First-principles data

Formula & Case & Theory & Remark & d_min(Sc–N), q = +1 [Å] & Sc off-site displacement, q = +1 [Å] & d_min(Sc–N), q = -1 [Å] & Sc off-site displacement, q = -1 [Å] & d_min(Sc–N), q = -3 [Å] & Sc off-site displacement, q = -3 [Å] \\
\hline
alpha-silicon nitride & Sc substituting for Si, Wyckoff 6c, CN = 4 (N), d_avg = 1.74 Å & DD-RSH-CAM & this charge state isn't settled & 2.00 & 1.64 & 1.98 & 0.14 & 1.98 & 0.15 \\